Calculated properties

optB88-vdW//rev-vdW-DF2 predicts that the surface reaction cyclo[CH2CH2CH2CH2CH2CH2](ads) → cyclo[CH2CH2CH2CH2CH2CH](ads) + H(ads) on Pt(111) (remark: the same calculation in rev-vdW-DF2 missed its lab check) has an E_TS − E_IS, with the adsorbed reactant as initial state of 0.77 eV and an apparent activation barrier, referenced to the gas-phase reactant of -0.09 eV. HSE06 on r2SCAN geometries gives an O atom (of a hydroxyl; neighbours Ga at 1.87 Å (which has 4 O), Ga at 2.19 Å (5 O); H at 0.972 Å; 0.97 Å from the defect) at interstitial H (charge +1; as a hydroxyl; nearest metals Ga at 2.3 Å, Ga at 2.8 Å, Ga at 2.9 Å, Zn at 2.9 Å and Ga at 3.1 Å) in amorphous Ga-Zn oxide (Ga:Zn = 5:1) (remark: such values missed their lab check; a learned potential made the glass) a C_Q(¹⁷O) of -6.66 MHz and an electric field gradient asymmetry parameter of 0.80. r2SCAN meta-GGA predicts that an H atom (neighbours Zn at 1.70 Å (which has 4 O), Zn at 1.83 Å (4 O); nearest O at 2.54 and 2.61 Å) at interstitial H (charge -1; as H on metal; nearest metals Zn at 1.7 Å, Zn at 1.8 Å, In at 3.0 Å, Ga at 3.0 Å and In at 3.2 Å) in amorphous mixed oxide of indium, gallium and zinc in the atomic proportions 2:1:2 (remark: such values missed their lab check, which had only other elements; a learned potential made the glass; usually not the lowest form at this charge) has a C_Q (e²qQ/h) of ²H of 0.057 MHz and an electric field gradient asymmetry parameter of 0.07. DD-PBE0 on HSE06 geometries predicts that Si-site Cu (Cu(Si)) in zinc blende silicon carbide (3C polytype, charge -2, spin 1/2, about C1 symmetry, nucleus: C with 3 Si at 1.81 to 1.83 Å and 1 Cu at 2.02 Å, 2.02 Å from the atom with the most spin) has a ¹³C isotropic hyperfine parameter a_iso of 23.2 MHz, a dipolar part of the ¹³C hyperfine interaction, (A∥ − A_iso)/2 of 11.3 MHz and a net spin within the atom's Voronoi cell of 0.113 electrons. HSE06 hybrid DFT predicts that an As dangling bond (backed by two Ga and one In) with added OH near the interface of Al2O3 on In0.5Ga0.5As(110) (1.0 Å into the In0.5Ga0.5As from interface 2, lower (110) face of In0.5Ga0.5As against Al2O3) (remark: one site in one model; one charge is only metastable; a lower structure may be missing; the passivant also bonds to other atoms; this method missed its lab check) has an energy of the 0/-1 transition level relative to the valence-band edge of In0.5Ga0.5As of 1.33 eV, an energy of the 0/-2 transition level relative to the valence-band edge of In0.5Ga0.5As of 1.25 eV and an energy of the -1/-2 transition level relative to the valence-band edge of In0.5Ga0.5As of 1.18 eV. transition-state theory with Eckart tunneling on PW6B95-D3(BJ)//ωB97X-D3(BJ) predicts that the gas-phase reaction WCl5 + SiH3OH → W(OSiH3)Cl4 + HCl (second reactant: a molecular model of a lone silanol, in its smallest model; surface modeled: silica) (remark: not checked against measurements; strong spin-orbit coupling is left out) has a log₁₀[k_∞(100 °C)/(cm³ molec⁻¹ s⁻¹)] of -14.7, a log₁₀[k_∞(200 °C)/(cm³ molec⁻¹ s⁻¹)] of -14.7, a log₁₀[k_∞(300 °C)/(cm³ molec⁻¹ s⁻¹)] of -14.6 and a log₁₀[k_∞(400 °C)/(cm³ molec⁻¹ s⁻¹)] of -14.5. DD-r2SCAN gives Hf-site Ti complexed with the H interstitial (Ti(Hf)–H(i)) in baddeleyite-type hafnium dioxide (spin magnetic moments of 0 and 1 μB in charge states -1 and -2, respectively, metastable in charge state -1) (remark: one charge is never the lowest (negative U); the pair isn't bound at some charges; the host also self-traps holes; such values missed their lab check) a vertical emission energy for radiative hole capture at charge state -2 of 3.15 eV and an optical ionization energy (vertical) for hole detrapping from charge -1 of 5.35 eV. G0W0@ωB97X-D3(BJ)//ωB97X-D3(BJ) predicts that gaseous Hf(NEt2)3 (name: tris(diethylamido)hafnium) (remark: not checked against measurements) has a binding energy of occupied level 19, counted from the highest, with levels of like energy grouped of 20.5 eV, a binding energy of occupied level 20, counted from the highest, with levels of like energy grouped of 22.6 eV, a binding energy of occupied level 21, counted from the highest, with levels of like energy grouped of 24.1 eV, a binding energy of occupied level 22, counted from the highest, with levels of like energy grouped of 26.9 eV, a binding energy of occupied level 23, counted from the highest, with levels of like energy grouped of 38.9 eV and a binding energy of occupied level 24, counted from the highest, with levels of like energy grouped of 39.2 eV. DFT-LDA gives a CaTiO3-based perovskite alloy with 1 Sr on the Ca sublattice and 1 Zr on the Ti sublattice per 8 formula units (single SQS, zero stress, space group P1, pseudocubic axes with a ≤ b ≤ c) (remark: the same calculation in r2SCAN+rVV10 missed its lab check; the perovskite cell's tilts and polarity may come from its cation order; the cell is polar, so this may be a frozen ferroelectric's response) a wavenumber of the soft transverse optical phonon polarised along a of 56 cm^-1, a soft TO mode frequency for E ∥ b of 66 cm^-1, a frequency of the c-polarised soft phonon of 111 cm^-1, a relative contribution of the soft mode to the lattice dielectric constant along a of 0.38, a relative contribution of the soft mode to the lattice dielectric constant along b of 0.52 and a relative contribution of the soft mode to the lattice dielectric constant along c of 0.13. PBEsol + non-self-consistent spin-orbit coupling on rescaled r2SCAN geometries predicts that a freestanding NW (wire axis ∥ [110], D = 0.96 nm) of ruthenium monosilicide (space group Pm-3m) (24 atoms per unit cell, composition Ru12Si12) has a DOS at E_F of 0.369 states/(eV atom). HSE06 hybrid DFT predicts that Ga-site In complexed with Ga-site Zn (In(Ga)–Zn(Ga)) in beta-gallia (charge 0, spin 1/2, on the Ga site with 4 O at a mean 1.84 Å and the Ga site with 6 O at a mean 2.00 Å, about Cs symmetry, nucleus: Ga with 6 O at 1.88 to 2.10 Å, 4.35 Å from the atom with the most spin, mean of 2 alike) has a net spin within the atom's Voronoi cell of 0.000 electrons. PBE0-D3(BJ) on r2SCAN+rVV10 geometries gives the reaction Si-H + HBr → Si-Br + H2 of one molecule with one Si-H bond in a-Si:H with C_H = 10 at.% (simulation cell: H12Si108) (one selected 1.49 Å bond with a low TS, the attacked Si bonded to H at 1.49 Å and to Si at 2.32, 2.32 and 2.35 Å, the leaving H bonded to 1 Si) (remark: a learned potential made the glass) a calculated zone-center band gap of the bare supercell before adding the molecule of 2.23 eV, a calculated HOMO–LUMO gap of the reactant-complex cell at Γ of 2.25 eV and a calculated zone-centre energy gap of the cell at the product geometry of 2.26 eV. RPBE//r2SCAN+rVV10 gives the etch step *Zr + *OH + HF(g) + NH3(g) → *Zr-F + H2O(g) + NH3(g) (HF turning OH into H2O, with NH3 as the proton's relay) on hydroxylated monoclinic ZrO2(001) slab with 7.5 bridging OH per square nanometre (1.07 nm² supercell) (remark: not checked against measurements; other bonds change too) a reaction energy ΔE at the most favourable site found (isolated reactants to isolated products) of -0.59 eV. LAK on r2SCAN geometries predicts that an O atom (neighbours Zn at 1.86 Å (which has 4 O), Ga at 1.86 Å (5 O), Ga at 1.88 Å (3 O); 3.26 Å from the defect) at an O vacancy holding one H (charge 0; as H on metal; the missing O was bonded to 2 Ga and 1 Zn; nearest metals Ga at 1.8 Å, Ga at 1.9 Å, Zn at 2.1 Å, Zn at 3.5 Å and In at 3.7 Å) in amorphous mixed oxide of indium, gallium and zinc in the atomic proportions 1:4:1 (remark: not checked against measurements; a learned potential made the glass; it may ionize in a larger cell; this form is never the stable one in HSE06) has a ¹⁷O isotropic hyperfine coupling constant of -76.1 MHz, a smallest-magnitude principal value of the ¹⁷O hyperfine tensor of -65.6 MHz, a principal value of A(¹⁷O) with the second-largest magnitude of -66.0 MHz and a ¹⁷O HFC tensor principal value of greatest magnitude of -96.7 MHz. HSE06 on r2SCAN geometries gives an O atom (bonded to 4 Zn at 1.91 to 2.26 Å) in amorphous In-Zn-O with In:Zn = 1:5 (pristine, quenched model 5) (remark: such values missed their lab check; a learned potential made the glass) a C_Q(¹⁷O) of -2.12 MHz. rev-vdW-DF2 predicts that the reaction MoF5* + H* → MoF4* + HF* on Mo/N-terminated β-Mo2N(001) (remark: this method missed its lab check; the path's real top is probably higher; only an estimate, as no saddle converged) has an E_TS − E_IS, with the reactants adsorbed separately as the initial state of 1.64 eV. HISS gives an O vacancy with added S near the interface of orthorhombic Hf0.5Zr0.5O2(100) on amorphous SiO2 (0.7 Å into the orthorhombic Hf0.5Zr0.5O2 from interface 1) (remark: one site in one model; not checked against measurements) an E_b(S) at constant q = +1 (vs. free S atom, E_b > 0 means bound) of 2.07 eV, an E_b(S) at constant q = 0 (vs. free S atom, E_b > 0 means bound) of 5.02 eV and a binding energy (positive if bound) relative to a free S atom (Fermi level at the CBM of orthorhombic Hf0.5Zr0.5O2) of 5.02 eV. HSE06 on r2SCAN geometries predicts that an O atom (bonded to 4 In; 2.52 Å from the defect) at interstitial H (charge -1; as H on metal; nearest metals In at 1.9 Å, In at 2.0 Å, Ga at 2.7 Å, In at 3.2 Å and In at 3.2 Å) in amorphous In-Ga oxide (In:Ga = 3:1) (remark: such values missed their lab check; a learned potential made the glass; usually not the lowest form at this charge; includes a lasting rearrangement of the glass) has a C_Q(¹⁷O) of 2.76 MHz. HSE06 hybrid DFT predicts that Ga-site Rh (Rh(Ga)) in zinc blende gallium(III) phosphide (most stable configuration of each charge state) (remark: the spin is unsure; not checked against measurements) has a thermodynamic transition level ε(+1/0) relative to the valence band maximum at a hydrostatic volumetric strain of -1.5% of 0.485 eV, a thermodynamic transition level ε(+1/0) relative to the valence band maximum at a hydrostatic volumetric strain of +1.5% of 0.527 eV, a defect level (+1/0) above E_v with -2% biaxial strain in the (001) plane, in the energetically preferred orientation of 0.354 eV, a defect level (+1/0) above E_v with +2% biaxial strain in the (001) plane, in the energetically preferred orientation of 0.317 eV, a Fermi level above E_V at which the stable charge state changes between +1 and 0, for the lowest-energy defect orientation at -1% strain under uniaxial stress along [110] of 0.422 eV and a Fermi level above E_V at which the stable charge state changes between +1 and 0, for the lowest-energy defect orientation at +1% strain under uniaxial stress along [110] of 0.422 eV. RPBE//rev-vdW-DF2 predicts that the reaction CuI* → Cu* + I* on Al-terminated θ-CuAl2(001) precovered with 21.9 Cu per nm² (1.46 nm² cell) (remark: the surface itself rearranges; the layer rearranges into a lower form than its reference; the layer has a lower arrangement that the search missed; the barrier may be far too high, as the path may not begin at the reactant's lowest pose; counts from the reactant's rearranged layer; the top may be too high, as its layer is in a higher form than the reactant's; the layer is metastable; the products may have a lower form, or attract; the top lies below the separated reactants or products) has an activation barrier for the back reaction starting from separately adsorbed products of -0.16 eV. ωB97M-V/SMD//B3LYP-D4 gives the aqueous cleavage of the Zr-O bond of Zr(OH)3-OZr(OH)3 (a cluster model of ZrO2) by HF2⁻ (3 further explicit waters, etchant at 1 mol/L, an alternative to the lowest path found, a path on which the metal first binds the new group) (remark: this method missed its lab check; the metal has fewer neighbors than in many solids, so may react far more easily than its film; the metal may hold too few waters; ωB97M-V's barriers on metals are below measured ones; forms with a further bridge, which can be much lower, were left out) a Gibbs energy of activation at 25 °C taken as the largest increase from the reactants or any preceding minimum of 49.3 kJ mol⁻¹. PBEsol at r2SCAN's lattice gives antisite Si on the Hf sublattice complexed with Hf-site Y (Si(Hf)–Y(Hf)) in hafnium orthosilicate (space group I4_1/amd) (charge -1, Cs symmetry, local vibrational mode: the only one, mostly of atoms other than the defect's Si, in a phonon gap) (remark: its lab check passed, but had no case like this) a harmonic vibrational frequency (96-site supercell, single k-point) of 707 cm^-1. r2SCAN+rVV10//rev-vdW-DF2 gives the reaction Ni(Me-amd)2* → Ni(CH3NC(CH3)NCH2)(Me-amd)* + H* on Al-terminated Ni2Al3(10-11) (Me-amd: N,N'-dimethylacetamidinate) (remark: this method puts whole depositions too far uphill) an energy of reaction with all species adsorbed separately of -0.62 eV. r2SCAN meta-GGA gives a Si monovacancy in the vicinity of the Si0.75Ge0.25(001)/SiO2 interface with Si0.75Ge0.25 biaxially strained to the Si lattice parameter (in the Si0.75Ge0.25, 2.2 Å away from interface 1, site bonded to 1 germanium and 3 silicon atoms) (remark: one site in one model; includes a wider rearrangement of the stack; the carrier is trapped on other atoms nearby; its rebonding leaves an atom further out short of a bond; not converged with the cell's size; the same calculation in HSE06 missed its lab check) a Hubbard U of the defect level, U_eff, with q = 0 as the middle charge state of 1.22 eV and a Hubbard U of the defect level, U_eff, with q = -1 as the middle charge state of 0.18 eV. PBEsol ΔSCF on HSE06 geometries gives an O atom (bonded to 1 C at 1.44 Å and 1 Al at 1.74 Å with an angle of 139°; 2.5 Å from the defect's centre; 0.5 Å into the amorphous Al2O3 from the interface at the C face (000-1) of 4H-SiC) at an O vacancy (charge -2; 1.8 Å into the amorphous Al2O3 from the interface at the C face (000-1) of 4H-SiC) in a stack of Al2O3 on 4H-SiC(0001) (remark: atoms' shifts narrowly missed their lab check; one small model of the interface) an O 1s chemical shift relative to the same atom in the absence of the defect of -0.71 eV, an initial-state contribution to the O 1s core-level shift relative to the same atom without the defect of -0.61 eV and an O 1s chemical shift due to final-state effects, relative to the same atom in the defect-free system of -0.10 eV. HSE06-D3(BJ)//r2SCAN+rVV10 gives the etch step (*N)2(*NH)SiF + HF(g) + NH3(g) → (*N)(*NH)SiF2 + *NH + NH3(g) (HF breaking the Si-N back bond (to *N), with NH3 as the proton's relay) on a-Si3N4 with coverages of 4.3 nm⁻² for F and 4.3 nm⁻² for NH (attack on the 1.84 Å bond of the Si with pre-reaction bonds to F (1.59 Å) and N (1.69, 1.80, 1.84 Å), in a cell of 1.16 nm²) (remark: r2SCAN+rVV10 missed its lab check on barriers; its edge-sharing tetrahedra may be unusually reactive; one patch of a glass that a learned potential made; one site of one small amorphous model; the surface is metastable, as it has a lower form) a forward barrier from the adsorbed state of 0.47 eV, a TS energy relative to isolated reactants of -0.92 eV, a reverse barrier from the adsorbed products of 1.74 eV and an overall energy barrier (largest increase from any state to a subsequent one, including desorption) of 0.49 eV. DD-RSH-CAM predicts that Zn-site Pd (Pd(Zn)) in ordered Mg0.5Zn0.5Se (space group P-4m2) (chemically ordered alloy) has a most positive stable charge state of 1 e. optB88-vdW//rev-vdW-DF2 gives ZrHBr3* → ZrBr3* + H* on the Al-terminated D0₂₃ ZrAl3(110) surface (remark: the same calculation in rev-vdW-DF2 missed its lab check) an E_TS − E_IS, with the adsorbed reactant as initial state of 0.68 eV. HSE06 hybrid DFT predicts that O-site N complexed with a missing O atom (N(O)–v(O)) in zirconium orthosilicate (space group I4_1/amd) (most stable configuration of each charge state) (remark: the spin is unsure; the pair may not be bound; its two charges lie on unlike sites or axes; not checked against measurements) has a charge-state transition level (−/3−) referenced to the VBM of 6.33 eV, a shift per unit pressure of the (-1/-3) defect level measured from the valence band edge, E_T − E_V of 21 meV/GPa and a linear pressure coefficient of E_CBM − ε(-1/-3) of 6 meV/GPa. HSE06 + one-dimensional multiphonon theory predicts that Mg on Si's site next to a vacancy of O in alpha-quartz SiO2 (space group P3221) (net spin 0 μB at charge 0 and 1 μB at charge -1, in a metastable form at charge 0) (remark: it has rearranged away from the named sites; the carrier changes its orbital on the way; one vibration describes it poorly; other routes probably dominate; such values missed their lab check badly, and real capture can be far faster) has a σ_p (direct multiphonon, 300 K, q = -1) of 9.3e-20 cm², a σ_p (direct multiphonon, 150 K, q = -1) of 4.4e-20 cm², a σ_p (direct multiphonon, 450 K, q = -1) of 2.8e-19 cm², a nonradiative hole capture coefficient at 300 K, direct multiphonon emission, for a centre initially in charge state -1 of 5.3e-13 cm³/s and an E_a(σ_p) near 300 K, q = -1 before capture of 0.05 eV. LAK on r2SCAN geometries gives an O atom (bonded to 2 Ga and 2 Zn; 3.46 Å from the defect) at interstitial H (charge -1; as H on metal; nearest metals Ga at 1.6 Å, Ga at 2.0 Å, Ga at 2.5 Å, Ga at 3.1 Å and Zn at 3.4 Å) in amorphous Ga-Zn-O with Ga:Zn = 2:1 (remark: such values missed their lab check; a learned potential made the glass; usually not the lowest form at this charge) a C_Q(¹⁷O) of -3.62 MHz. PBEsol ΔSCF on HSE06 geometries predicts that an O atom (bonded to 1 H at 0.97 Å and 3 Zr at 2.18 to 2.31 Å; bonded to the added H; 4.0 Å into the amorphous ZrO2 from the interface) at interstitial H (charge +1; 4.1 Å into the amorphous ZrO2 from the interface) in a stack of amorphous ZrO2 film on amorphous Al2O3 (remark: atoms' shifts narrowly missed their lab check; one small model of the interface) has an E_B − ⟨E_B⟩ for O 1s (average taken inside the amorphous ZrO2 without the defect) of 1.92 eV, an O 1s binding energy shift due to initial-state effects, relative to the line averaged over the interior of the amorphous ZrO2 before the defect is introduced of 1.05 eV and a screening contribution to the O 1s binding-energy shift with respect to the average inside the a-ZrO2 without the defect of 0.87 eV.